DFT results

| compound | symmetry | system | functional | remark | specific surface energy [J/m²] |
|---|---|---|---|---|---|
| low-cristobalite beryllium fluoride | - | (001) facet, 9.9 Å film | r²SCAN | - | 0.8 |
| Li2O | P42/mnm | (100) surface, 10.7 Å film | r²SCAN+D4 | - | 1.0 |
| NiCoZr2Sb2 | I-42d, No. 122 | (110) facet, 4.3 Å film | BEEF-vdW | doubtful: it includes the strain energy of another functional's geometry | 1.4 |
| CaMgCu | P4/nmm | (100) surface, 4.2 Å film | HSE | doubtful: it includes the strain energy of another functional's geometry | 0.7 |